DFT results

With rVV10, we obtain for a 2D form of NiFe<sub>2</sub>Te<sub>2</sub> [#72] (1 layer thick) a N(E) within ~0.2 eV of E<sub>F</sub> of 0.905 states/eV per atom, an electron spin polarization in an energy window around E<sub>F</sub> of -39.81 % and a highest spin magnetic moment among all atomic sites of 2.401 μB.
Calculations on CoRh (10-10) [#164] (9.0 Å thick film) with r2SCAN yield a N(E) within ~0.2 eV of E<sub>F</sub> of 1.199 states/eV per atom, an electron spin polarization in an energy window around E<sub>F</sub> of -27.77 % and a highest spin magnetic moment among all atomic sites of 2.127 μB.
Calculations on In<sub>2</sub>CuSb<sub>2</sub> [#14] with PBEsol yield a N(E) within ~0.2 eV of E<sub>F</sub> of 0.372 states/eV per atom, a G<sub>H</sub> of 16.89 GPa, a Young's modulus (Voigt–Reuss–Hill average) of 46.07 GPa, a Poisson's ratio ν<sub>H</sub> in the Hill approximation of 0.364, a v<sub>L</sub> (polycrystal) of 3.230 km/s and a S-wave velocity of the polycrystalline material of 1.493 km/s.
With r2SCAN, we obtain for a (110)-oriented slab of Al<sub>2</sub>Ru<sub>3</sub>W (~8 Å thick ({110} of the parent cubic lattice), outermost Al replaced by Cu) a N(E) within ~0.2 eV of E<sub>F</sub> of 0.799 states/eV per atom.
Calculations on the (100) surface of La3B4 [Immm] (7.9 Å film) with PBEsol yield a N(E) within ~0.2 eV of E<sub>F</sub> of 0.661 states/eV per atom.
Calculations on ZrHfN<sub>2</sub> (11-20) [#187] (7.9 Å thick film) with optB88-vdW yield a N(E) within ~0.2 eV of E<sub>F</sub> of 0.493 states/eV per atom.
With r2SCAN+D3(BJ), we obtain for NbS<sub>2</sub> [#166] a N(E) within ~0.2 eV of E<sub>F</sub> of 0.607 states/eV per atom and an avg. Fermi velocity v<sub>F</sub> of 4.443 10⁵ m/s.
With LDA, we obtain for AlCu<sub>2</sub>Pd (110) [#216] (8.3 Å thick film) (remark: doubtful) a N(E) within ~0.2 eV of E<sub>F</sub> of 0.295 states/eV per atom.
Calculations on GaPtNb<sub>6</sub> [#139] with SG4 yield a N(E) within ~0.2 eV of E<sub>F</sub> of 0.921 states/eV per atom.
With PBEsol, we obtain for VMoTa<sub>4</sub>C<sub>6</sub> (110) [#12] (8.8 Å thick film) a N(E) within ~0.2 eV of E<sub>F</sub> of 0.519 states/eV per atom.
Calculations on fcc NpH<sub>2</sub> with PBEsol (remark: not the ground state) yield a N(E) within ~0.2 eV of E<sub>F</sub> of 1.471 states/eV per atom, an avg. Fermi velocity v<sub>F</sub> of 1.364 10⁵ m/s, an electron spin polarization in an energy window around E<sub>F</sub> of 74.91 % and a highest spin magnetic moment among all atomic sites of 2.914 μB.
With HSE12s, we obtain for PdSr<sub>2</sub>Ba [#63] a N(E) within ~0.2 eV of E<sub>F</sub> of 0.520 states/eV per atom.
Calculations on NiLaAs<sub>2</sub> [#129] with r2SCAN yield a N(E) within ~0.2 eV of E<sub>F</sub> of 0.723 states/eV per atom.
With r2SCAN, we obtain for Cu<sub>5</sub>Pt<sub>4</sub>Co [#2] a N(E) within ~0.2 eV of E<sub>F</sub> of 0.570 states/eV per atom, an electron spin polarization in an energy window around E<sub>F</sub> of -28.52 % and a highest spin magnetic moment among all atomic sites of 2.277 μB.
With PBEsol, we obtain for a (110)-oriented slab of VTi<sub>3</sub> (thickness ~11 Å, Hf replacing the outermost Ti atoms) (remark: doubtful: the average over energy may be far from the value at the Fermi level itself, and can even change the other way) a N(E) within ~0.2 eV of E<sub>F</sub> of 1.333 states/eV per atom.
With HSE12, we obtain for Cu<sub>2</sub>AsSe<sub>2</sub>S (010) [#36] (7.3 Å thick film) a N(E) within ~0.2 eV of E<sub>F</sub> of 0.337 states/eV per atom.
Calculations on the (100) surface of TaPd [P4/nmm] (4.9 Å film) with WC yield a N(E) within ~0.2 eV of E<sub>F</sub> of 0.933 states/eV per atom.
Calculations on CuAuPd<sub>4</sub> (101) [#123] (10.7 Å thick film) with MGGAC yield a N(E) within ~0.2 eV of E<sub>F</sub> of 1.123 states/eV per atom.
Calculations on SnZnTi<sub>2</sub> (100) [#139] (6.0 Å thick film) with rev-vdW-DF2 yield a N(E) within ~0.2 eV of E<sub>F</sub> of 1.026 states/eV per atom.
Calculations on ZnIrCrTi (110) [#216] (6.4 Å thick film) with LDA yield a N(E) within ~0.2 eV of E<sub>F</sub> of 0.845 states/eV per atom, an electron spin polarization in an energy window around E<sub>F</sub> of -9.14 % and a highest spin magnetic moment among all atomic sites of 3.093 μB.
With LDA, we obtain for Ru<sub>3</sub>V [#194] a N(E) within ~0.2 eV of E<sub>F</sub> of 1.364 states/eV per atom.
With r2SCAN+SOC, we obtain for CuRuCaSi<sub>2</sub> (100) [#119] (11.9 Å thick film) a N(E) within ~0.2 eV of E<sub>F</sub> of 0.483 states/eV per atom.
With PBEsol, we obtain for CuCsF<sub>3</sub> (100) [#127] (9.7 Å thick film) a N(E) within ~0.2 eV of E<sub>F</sub> of 0.199 states/eV per atom, an electron spin polarization in an energy window around E<sub>F</sub> of 0.44 % and a highest spin magnetic moment among all atomic sites of 0.158 μB.
With HISS, we obtain for a (0001)-oriented slab of CoRu<sub>4</sub> (~11 Å thick ({111} of the parent cubic lattice), outermost Ru replaced by Cu) a N(E) within ~0.2 eV of E<sub>F</sub> of 0.345 states/eV per atom, an electron spin polarization in an energy window around E<sub>F</sub> of -12.84 % and a highest spin magnetic moment among all atomic sites of 2.159 μB.
Calculations on a (110)-oriented slab of InAuMg (thickness ~9 Å, Cu replacing the outermost Au atoms) with r2SCAN yield a N(E) within ~0.2 eV of E<sub>F</sub> of 0.344 states/eV per atom.
Calculations on ScPdIn2 [Cmcm] with r2SCAN+D3(BJ)-ATM yield a N(E) within ~0.2 eV of E<sub>F</sub> of 0.399 states/eV per atom.
With HSE06, we obtain for Ni<sub>2</sub>Nb [#139] a N(E) within ~0.2 eV of E<sub>F</sub> of 0.349 states/eV per atom and an avg. Fermi velocity v<sub>F</sub> of 5.408 10⁵ m/s.
Calculations on Sn<sub>2</sub>Au<sub>2</sub>PdSb<sub>2</sub> [#12] with AM05 yield a N(E) within ~0.2 eV of E<sub>F</sub> of 0.431 states/eV per atom.
Calculations on the (100) surface of Cu8Al3 [C2/m] (8.0 Å film) with vdW-DF3-opt2 (remark: doubtful) yield a N(E) within ~0.2 eV of E<sub>F</sub> of 0.358 states/eV per atom.
With PBEsol, we obtain for a 2D form of Nb<sub>2</sub>PtS<sub>4</sub>Se<sub>2</sub> [#12] (2 ML) a N(E) within ~0.2 eV of E<sub>F</sub> of 0.185 states/eV per atom.
Calculations on Al<sub>3</sub>Co<sub>2</sub>Fe (101) [#123] (5.4 Å thick film) with PBEsol yield a N(E) within ~0.2 eV of E<sub>F</sub> of 0.850 states/eV per atom, an electron spin polarization in an energy window around E<sub>F</sub> of -35.15 % and a highest spin magnetic moment among all atomic sites of 1.905 μB.
With r2SCAN+rVV10, we obtain for Al<sub>3</sub>NiRh<sub>2</sub>Zr<sub>2</sub>Hf (010) [#38] (12.1 Å thick film) a N(E) within ~0.2 eV of E<sub>F</sub> of 0.676 states/eV per atom.